Simulation summary

r2SCAN+rVV10 gives the etch step SOCl2(g) → Cl (on 1 Ni) + SOCl (on 2 Ni and 1 O), with the surface's Ni-O parted (SOCl2 breaking its S-Cl bond) on bare NiO(100) (1.38 nm² cell) (remark: no Hubbard U; the saddle covers only a later part of the step; the saddle may be that of another motion) a Bader charge of the reacting Ni atom at the transition state of 1.22 e, a Bader charge of the reacting O atom at the transition state of -1.34 e, a Bader charge of the reacting S atom at the transition state of 2.20 e and a Bader charge of the reacting Cl atom at the transition state of -0.67 e.
RPBE-D3//r2SCAN+rVV10 predicts that PH₃ on bare germanium(111), (2×2) with adatoms and rest atoms (0.60 intact molecules per nm²) (remark: the same calculation in r2SCAN+rVV10 missed its lab check) has an adsorption energy (negative if bound) of -0.28 eV.